Simulation summary

With PET-OMat-S (machine-learned potential), we obtain for rhombohedral Au2SnSb (R-3m) ((11-20)-plane biaxial strain: -0.75%) an atomic volume of 23.6 Å³ per atom.
Calculations on tetragonal Cs2GeCl5Br (I4mm) with PET-OMat-S+D3(BJ) (machine-learned potential) yield an enthalpy of formation of -1.68 eV per atom.
With DFT-PBEsol, we obtain for rhombohedral CaY2Al9 (R-3m) an atomic volume of 19.6 Å³ per atom.
With PET-MAD-S 1.6 (machine-learned potential), we obtain for trigonal SrNiSeO6 (P312) (under an applied pressure of 4 GPa) an atomic volume of 11.9 Å³ per atom.
Calculations on monoclinic RbHSe (P2_1/m) with rSCAN yield a hole conductivity effective mass (directional harmonic mean) of 0.977 m0.
With rev-vdW-DF2, we obtain for orthorhombic CaCuC2 (Amm2) a calculated bandgap of 0.00 eV.
With DFT-HSE06, we obtain for cubic Ti3AlC (Pm-3m) (remark: without LO-TO splitting) a highest phonon wavenumber at q = 0 (without LO–TO splitting) of 719 cm⁻¹.
Calculations on orthorhombic Ca8N2Sb2TeSe (Amm2) with DFT-PBEsol (remark: without LO-TO splitting) yield a highest phonon wavenumber at q = 0 (without LO–TO splitting) of 469 cm⁻¹.
Calculations on full-Heusler MnCo2Sb with DFT (LDA) yield an electronic density of states near the Fermi level (within about 0.2 eV) of 1.062 states/eV per atom, a mean carrier speed at the Fermi energy of 2.241 10⁵ m/s, a spin polarization ratio near the Fermi energy of -53.61 % and a largest single-site spin moment (m_max) of 3.207 μB.
Calculations on monoclinic In2BNSb2 (Cm) with DFT (LDA) yield an electronic density of states near the Fermi level (within about 0.2 eV) of 0.207 states/eV per atom.
With HLE17, we obtain for cubic Hf2IrCu (Fm-3m) (lattice parameters set to Hf2FeCu values) an electronic density of states near the Fermi level (within about 0.2 eV) of 0.777 states/eV per atom and a mean carrier speed at the Fermi energy of 3.842 10⁵ m/s.
Calculations on BSe (P-3m1) with MACE-MPA-0+D3(BJ) (machine-learned potential) (remark: doubtful: it relaxed to a cell whose proportions differ from the given one's by over 8%) yield an atomic volume of 18.2 Å³ per atom.
Calculations on tetragonal Sc4BiSb3Se4 (I4mm) with DFT-PBEsol yield a lowest ω_opt(Γ) (< 0 if imaginary) of 43.27 cm⁻¹.
Calculations on trigonal HgAlSF (P3m1) with HSE06+D3 yield a lowest ω_opt(Γ) (< 0 if imaginary) of 21.78 cm⁻¹.
Calculations on cubic Al3BN4 (P-43m) ((110) in-plane biaxial strain of +1%, no out-of-plane cell relaxation) with DD-RSH-CAM yield a calculated lowest direct band-gap energy E_dir of 5.450 eV.
With DFT-HSE06, we obtain for tetragonal Mg2LaZn2 (I4/mmm) ((110)-plane biaxial strain: -3%) (remark: doubtful) an E_strain of 14.81 meV per atom.
With PET-OMat-S (machine-learned potential), we obtain for tetragonal Ti5MoAu2 (P-4m2) a K_0 of 150 GPa.
Calculations on orthorhombic NaLiCu2Br4 (I222) with DFT-PBEsol (remark: doubtful: it relaxed to a cell whose proportions differ from the given one's by over 8%) yield an atomic volume of 24.6 Å³ per atom.
Calculations on tetragonal Pd2InSn (P4/mmm) (lattice parameters set to Pd2InAl values) with DFT-HSE06 yield an electronic density of states near the Fermi level (within about 0.2 eV) of 0.224 states/eV per atom.
Calculations on trigonal TiSi2C3 (P3m1) (uniaxial [0001] strain of -3%) with DFT-HSE06 yield a calculated lowest direct band-gap energy E_dir of 2.200 eV.
Calculations on tetragonal Cs2PbI2At2 (I4/mmm) (under an applied pressure of 1.5 GPa) with AK13 yield a calculated lowest direct band-gap energy E_dir of 2.270 eV.
With DFT-PBEsol, we obtain for HfPt2Ag (P4/mmm) an orientationally averaged ρλ figure of merit of 15.85 10⁻¹⁶ Ω m², an in-plane ρλ product of 12.51 10⁻¹⁶ Ω m², a ρλ along the c-axis of 34.04 10⁻¹⁶ Ω m² and a Hill-averaged Poisson ratio of 0.347.
With DFT-r2SCAN, we obtain for monoclinic Zn3Ga3SbAs2S3 (Cm) a hole conductivity effective mass (directional harmonic mean) of 0.182 m0, a maximum zone-centre phonon frequency ω_max of the modelled cell of 311.5 cm⁻¹ and an enthalpy of mixing ΔH_mix from the R3m end members ZnGaAsS and ZnGaSbS of 3.389 meV per atom.
Calculations on cubic SrZn3O4 (Pm-3m) with OFR2 yield an enthalpy of formation of -1.48 eV per atom.
With SG4, we obtain for Cs2SeF2Cl4 (I4/mmm) (+2.25% uniaxial strain along [110], other dimensions held) a calculated lowest direct band-gap energy E_dir of 2.918 eV.
Calculations on orthorhombic AlB2N3 (Cmc2_1) ((001)-plane biaxial strain: +2%) with B3LYP yield a calculated bandgap of 6.25 eV.
With TM, we obtain for cubic HfAgZn2 (F-43m) an electronic density of states near the Fermi level (within about 0.2 eV) of 0.342 states/eV per atom and a mean carrier speed at the Fermi energy of 6.987 10⁵ m/s.
Calculations on smithsonite (ZnCO3) ((11-20)-plane biaxial strain: -3%) with DFT-r2SCAN yield an E_strain of 12.78 meV per atom and an average of the two in-plane principal stresses (tension taken as positive) of -7.655 GPa.
Calculations on stannite-type Cu2ZnGeSe4 ((001)-plane biaxial strain: +1%) with DFT-r2SCAN yield a relative change in the (001) interplanar spacing of -1.203 %.
Calculations on rhombohedral VMoF6 (R-3) (uniaxial [11-20] strain of +2.25%) with LDA+U yield a largest single-site spin moment (m_max) of 2.242 μB, an E_strain of 0.765 meV per atom and a uniaxial stress (+ tensile, − compressive) of 0.843 GPa.
Calculations on trigonal MgZn5S3Se3 (P3m1) with DFT-PBEsol (remark: without LO-TO splitting) yield a highest phonon wavenumber at q = 0 (without LO–TO splitting) of 360 cm⁻¹.
Calculations on cubic Ta6GaSb (Pm-3) with PET-OMat-S (machine-learned potential) yield a K_0 of 181 GPa.